Simulation summary

elemental silicon, Al on a lattice site adjacent to Cr in an interstitial position, charge +1, spin 2, about Cs symmetry, nucleus: Cr with 1 Al at 2.48 Å and 9 Si at 2.53 to 2.83 Å, part of the defect and with the most spin; DFT-HSE06; site spin magnetisation (Voronoi-cell integration): 3.697 electrons; PAW-sphere s spin population of the atom: 0.037 electrons; p contribution to the site's PAW-sphere spin magnetisation: 0.038 electrons; d contribution to the site's PAW-sphere spin magnetisation: 3.460 electrons